First-principles data

Al2Rh3W (space group P4/mmm) | HSEsol | density of states within about 0.2 eV of the Fermi level: 0.181 states/eV per atom
GeNi3Ta2(10-10) surface (space group P6_3/mmc), 8.4 Å thick | HSE | density of states within about 0.2 eV of the Fermi level: 0.848 states/eV per atom
NbPtGe (space group P-6m2) | LDA | density of states within about 0.2 eV of the Fermi level: 0.720 states/eV per atom | mean Fermi velocity: 3.559 10⁵ m/s
Rh3TiZr2 (space group Immm) | r2SCAN+SOC | density of states within about 0.2 eV of the Fermi level: 0.437 states/eV per atom
NbS5V (space group P2_1/m), free-standing 2D crystal, 1 ML | r2SCAN+D3(BJ) | density of states within about 0.2 eV of the Fermi level: 0.358 states/eV per atom
BaGaAl (space group P-6m2), (11-20) surface, 8.9 Å film | r2SCAN+D3(BJ)-ATM (remark: doubtful) | density of states within about 0.2 eV of the Fermi level: 0.515 states/eV per atom
CaIn4Ir(0 0 1) surface (space group Pmma), 14.9 Å thick | GGA-PBEsol (remark: doubtful) | density of states within about 0.2 eV of the Fermi level: 0.500 states/eV per atom
FeSi2Zr2(0 1 0) surface (space group C2/m), 7.7 Å thick | GGA-PBEsol | density of states within about 0.2 eV of the Fermi level: 0.852 states/eV per atom | spin polarisation near the Fermi level: -3.17 % | largest spin moment on one atom: 1.760 μB
TaNi4Ga (space group C2/m), (010) surface, 15.5 Å film | r²SCAN | density of states within about 0.2 eV of the Fermi level: 0.634 states/eV per atom
MgRu2V(1 1 0) surface (space group P4/mmm), 8.4 Å thick | TM | density of states within about 0.2 eV of the Fermi level: 0.826 states/eV per atom
TiCoSi4 (space group R-3m), (11-20) surface, 3.6 Å film | SCAN+rVV10 | density of states within about 0.2 eV of the Fermi level: 0.473 states/eV per atom
Cu5Rh, (010)-oriented film, roughly 7 Å in thickness, outermost Cu sites occupied by Ag | HSE | density of states within about 0.2 eV of the Fermi level: 0.304 states/eV per atom
La8AgCu2 (space group C2/m), (110) surface, 14.8 Å film | r2SCAN+SOC | density of states within about 0.2 eV of the Fermi level: 1.105 states/eV per atom
Bi2GaIn6, (001)-oriented film, ~8 Å thick, indexed on the ordered crystal's axes | BLYP | density of states within about 0.2 eV of the Fermi level: 0.473 states/eV per atom
Ti3Ge (space group Cmcm), (010) surface, 9.1 Å film | HSE | density of states within about 0.2 eV of the Fermi level: 0.612 states/eV per atom
Cu7In6(10-11) surface (space group R-3m), 4.4 Å thick | HSEsol | density of states within about 0.2 eV of the Fermi level: 0.409 states/eV per atom
Ag4HfSc (space group P4/mmm) | HSE | density of states within about 0.2 eV of the Fermi level: 0.324 states/eV per atom
Ag3AuMg (space group Cmcm) | HSE | density of states within about 0.2 eV of the Fermi level: 0.255 states/eV per atom
Ca2AuGa (space group P4/mmm), (110) surface, 7.6 Å film | GGA-PBEsol | density of states within about 0.2 eV of the Fermi level: 0.733 states/eV per atom
Mg2Si (space group P-62m) | r2SCAN+rVV10 | density of states within about 0.2 eV of the Fermi level: 0.192 states/eV per atom
MoV3W3(1 0 0) surface (space group P-1), 9.2 Å thick | r2SCAN+SOC | density of states within about 0.2 eV of the Fermi level: 0.770 states/eV per atom
NiSbTm(1 1 0) surface (space group F-43m), 4.4 Å thick | r²SCAN (remark: doubtful: the cell isn't fully relaxed) | density of states within about 0.2 eV of the Fermi level: 1.379 states/eV per atom | spin polarisation near the Fermi level: -71.22 % | largest spin moment on one atom: 1.552 μB
CHf3N2Zr (space group R3m) | GGA-PBEsol | density of states within about 0.2 eV of the Fermi level: 0.556 states/eV per atom
SbSnTi(1 0 0) surface (space group Fddd), 8.2 Å thick | HSE12 | density of states within about 0.2 eV of the Fermi level: 0.419 states/eV per atom